Calculated properties

Formula  Case  Method  Remark  Soft-mode frequency along a [cm-1]  Soft-mode frequency along b [cm-1]  Soft-mode frequency along c [cm-1]  Soft-mode share of the ionic permittivity along a  Soft-mode share of the ionic permittivity along b  Soft-mode share of the ionic permittivity along c
(Ta, N) co-substituted perovskite BaZrO₃ (1 Ta on Zr sites and 1 N on O sites per 8 formula units)  lowest-energy config. found, stress = 0, SG P4, pseudocubic a ≤ b ≤ c  r²SCAN+rVV10  this method missed its lab check; its symmetry isn't settled  115  115  117  0.40  0.40  0.38
perovskite-type SrZrO₃ incorporating 1 In on the Zr sublattice and 1 H in the interstices per 8 formula units  lowest-energy config. found, stress = 0, SG P1, pseudocubic a ≤ b ≤ c  GGA-PBEsol  the same calculation in r2SCAN+rVV10 missed its lab check; the cell is polar, so this may be a frozen ferroelectric's response  208  208  112  0.12  0.18  0.19
Nd-substituted CaTiO₃ perovskite (2 Nd replacing Ca, 1 Ca vacancy, 8-f.u. cell)  lowest-energy supercell configuration found, free of stress, orthorhombic Pmm2, pseudocubic cell edges a ≤ b ≤ c  GGA-PBEsol  the same calculation in r2SCAN+rVV10 missed its lab check; the perovskite cell's tilts and polarity may come from its cation order; the cell is polar, so this may be a frozen ferroelectric's response  45  113  90  0.60  0.26  0.34
(Al_Mg)_1(N_O)_1 in rock-salt MgO, 16-f.u. cell  most favorable arrangement found, cell and ions relaxed, space group I4mm, referred to pseudo-cubic axes a ≤ b ≤ c  GGA-PBEsol  the same calculation in r2SCAN+rVV10 missed its lab check  215  275  275  0.19  0.12  0.12